Calculated properties

MnIr7 (#225) | MS0 (remark: not the ground state) | V/N 13.6 Å³ per atom